Calculated properties

crystal	symmetry	system	theory	remark	electron affinity χ [eV]
NaO	P63/mmc	(11-20) surface, 9.2 Å film	HSE06	-	1.04
Li2O	Fm-3m	(311) surface, 13.8 Å film	LDA	-	1.72
MnPt3O8	-	Sb substituting for Pt in a sheet, 1 in 9	r²SCAN+rVV10	-	6.08
(110) CrH6K2Na surface	Fm-3m	slab thickness = 11.4 Å	AM05	-	2.27
(100) CuFSeSr surface	P4/nmm	slab thickness = 4.0 Å	r²SCAN	-	2.68
(101) Br2Cl4Rb2Zr surface	I4/m	slab thickness = 11.9 Å	HSE12	-	2.82
(100) BO2SeY surface	Cmc2_1	slab thickness = 11.2 Å	vdW-DF	-	2.44
(100) tetragonal CoO6Sr2W surface	-	slab thickness = 11.0 Å	HISS	not the ground state; doubtful: this k-mesh is coarse for a metal	3.26
BiHO6Se2	-	neutral O vacancy (V_{O}) (site 4 of 6) in a sheet, cell size N_atoms = 30	HISS	doubtful	2.08
(11-20) BiBr6CsSr surface	P312	slab thickness = 7.6 Å	r²SCAN	-	2.72
LaZnPS	R-3m	(11-20) surface, 4.3 Å film	HISS	-	2.55
Mo4S5Se2Te	Pm	atomically thin sheet, layer count 2	r²SCAN+D3(BJ)	doubtful	3.87
(100) AsCdCs surface	P4/nmm	slab thickness = 6.9 Å	HSE06	-	2.47
SrCaNI	R-3m	(11-20) surface, 3.9 Å film	HISS	-	1.62
Bi2Sb2Se3Te3	P2/m	atomically thin sheet, 1L	SG4	-	4.83
(110) BeS2Zn surface	I-42d	slab thickness = 7.2 Å	HSE06	-	2.69
YCu3P2	P-3m1	(11-20) surface, 7.9 Å film	HSE06	doubtful	3.62
(110) AlAsInSb surface	Pmn2_1	slab thickness = 15.0 Å	r²SCAN	-	3.89
(10-11) O12Sc6Te surface	R-3	slab thickness = 11.8 Å	HSE06	-	2.45
(010) Cd3PbS4 surface	Cm	slab thickness = 4.2 Å	PBEsol	doubtful: this method may have relaxed the cell to another structure than the given one	3.38
(010) Ge2Sb2SeTe4 surface	Cm	slab thickness = 11.8 Å	LDA	-	4.05
(110) BaGaO5Ta surface	C2/c	slab thickness = 10.7 Å	PBEsol	-	1.92
CsTl2NbTe4	I-42m	(001) surface, 9.0 Å film	PBEsol	-	3.56
(11-20) AgAs2AuCa2 surface	P-6m2	slab thickness = 4.4 Å	MS0	-	3.36
CaHfV2O8	I-4m2	(100) surface, 10.5 Å film	PBEsol+U	-	4.42
(11-20) As4Ga2In3Sb surface	R3m	slab thickness = 8.5 Å	HSE06	-	3.71
(010) Ge3Se2Te surface	P2_1/m	slab thickness = 6.1 Å	r²SCAN	-	4.36
(100) AsCs2F5 surface	I4mm	slab thickness = 6.6 Å	HSE06	-	1.10
BrPoRh	C2/m	atomically thin sheet, 1L	BEEF-vdW	-	4.32
(010) Al2As4Ga3Sb surface	Cm	slab thickness = 6.1 Å	HSE12s	-	4.75
(110) Ba2MnO6Po surface	Fm-3m	slab thickness = 11.6 Å	HSE06	not the ground state	3.74
Cl2MnO2Sn2	C2/m	atomically thin sheet, layer count 2	HSEsol	not the ground state	3.38